Computed values

crystal  space group  system  functional  result
As2SO2  P1  ordered P1 structure with 56% unlike-atom pairs  r2SCAN+D3(BJ)  E_f -0.88 eV atom⁻¹
Co2NiIrAl4  Pmm2  -  MACE-MPA-0 (machine-learned potential)  softest optical mode frequency at q = 0 (negative if unstable) 88.70 cm⁻¹
Hf2RhNi3Al2  P3m1  -  MACE-MPA-0 (machine-learned potential)  mean atomic volume 15.0 A^3/atom
Zr2N2Te  P-3m1  +0.75% [11-20] uniaxial strain  MACE-MPA-0 (machine-learned potential)  E_strain 0.472 meV atom⁻¹; uniaxial stress σ (positive in tension) 1.194 GPa